First-principles data

trigonal TaW3S5Te3 (P3m1, No. 156) (-1.5% isotropic strain within the (0001) plane) was studied in HSE06+D3(BJ), where its calculated band-gap energy equals 0.00 eV.
orthorhombic Cu6SiGe (Pmm2, No. 25) (-3% [100] uniaxial strain, lateral dimensions fixed) was studied in r2SCAN meta-GGA, where its calculated band-gap energy equals 0.00 eV.
Within HSE06 hybrid DFT, SrCaRu2O6 (C2/m) is found to have a calculated band-gap energy of 0.00 eV.
Ru2IrCo3Ni2 (Pmmm) (+0.75% biaxial strain in the (001) plane) was studied in PBEsol+DMFT, where its calculated band-gap energy equals 0.00 eV.
rhombohedral potassium hexachlorocadmate (R-3c, No. 167) was studied in r2SCAN meta-GGA, where its calculated band-gap energy equals 4.74 eV.
Within r2SCAN meta-GGA, rhombohedral GaIn3AlN5 (R3m, No. 160) is found to have a calculated band-gap energy of 0.44 eV.
monoclinic In3Ga4SbAs6 (Cm, No. 8) (-2% isotropic strain within the (001) plane) was studied in BEEF-vdW, where its calculated band-gap energy equals 0.00 eV.
Within HSE06 hybrid DFT, Ba4HgPb2 (R-3m) is found to have a calculated band-gap energy of 0.44 eV.
Within DFT (PBEsol), monoclinic BaSr3La2O6 (C2, No. 5) is found to have a calculated band-gap energy of 0.00 eV.
Within optB88-vdW, monoclinic Fr3YLu2S6 (C2/m, No. 12) (under an applied pressure of 1 GPa) is found to have a calculated band-gap energy of 2.01 eV.
Within HSE06 hybrid DFT, rhombohedral KFeO3 (R-3, No. 148) is found to have a calculated band-gap energy of 2.43 eV.
Within BLYP+U, tetragonal LuSb2O4Cl (P4/mmm, No. 123) is found to have a calculated band-gap energy of 1.22 eV.